{"compound": "FeAl8Si7O28", "space_group": "P1", "method": "r2SCAN", "bulk modulus B_0 [GPa]": 136}
{"compound": "GdIBr2", "space_group": "C2/m", "method": "HSE06", "theoretical energy gap [eV]": 4.11}
{"compound": "YNiSi2(131) surface", "space_group": "Cmcm", "method": "r2SCAN", "non-dissociative H2S adsorption energy with the r2SCAN functional [eV]": -0.76}
{"compound": "CdIn2SiSb4", "space_group": "I-42m", "method": "the study of doping limits (r2SCAN, against HSE06's band edges)", "n-type doping limit below the conduction band minimum [eV]": 0.222, "p-type Fermi-level pinning energy above the valence-band maximum [eV]": 0.03}
{"compound": "Zr3InC", "space_group": "Pm-3m", "method": "r2SCAN", "volume per atom [A^3/atom]": 19.1}
{"compound": "BaAg2Te2", "space_group": "Pnma", "system": "neutral silver vacancy (V_Ag), Ag-rich conditions", "method": "r2SCAN+rVV10", "energy of formation [eV]": 0.27}
{"compound": "K2Ag4S3", "space_group": "C2/m", "method": "HSE06", "theoretical energy gap [eV]": 0.87}
{"compound": "Ta4Fe3", "space_group": "P6/mmm", "method": "r2SCAN+rVV10", "E_f [eV/atom]": -0.07}
{"compound": "AgSi26C27", "space_group": "F-43m", "system": "(110) surface", "method": "r2SCAN", "surface energy per unit area [J m⁻²]": 2.94}
{"compound": "YInN2(110) surface", "space_group": "Pna2_1", "method": "r2SCAN", "surface energy per unit area [J m⁻²]": 1.42}
{"compound": "Na2Ti4O9 (sodium tetratitanate)", "space_group": "C2/m", "method": "r2SCAN", "volume per atom [A^3/atom]": 12.3}
{"compound": "Mn3Zn5", "space_group": "Cmmm", "method": "r2SCAN, by a search for non-collinear orders", "total magnetization from a noncollinear calculation [μB per formula unit]": 3.70}
{"compound": "YbIn2", "space_group": "P6_3/mmc", "method": "r2SCAN+rVV10", "bulk modulus B_0 [GPa]": 53}
{"compound": "Fe2Co2Ge", "space_group": "R-3m", "method": "r2SCAN", "modulus of rigidity (G) [GPa]": 89, "Young's modulus E [GPa]": 230}
{"compound": "Th5CSb3", "space_group": "P6_3/mcm", "method": "r2SCAN", "modulus of rigidity (G) [GPa]": 51, "Young's modulus E [GPa]": 128}
{"compound": "Ti8Al24C", "space_group": "R3m", "system": "no spin", "method": "r2SCAN", "E_f [eV/atom]": -0.30}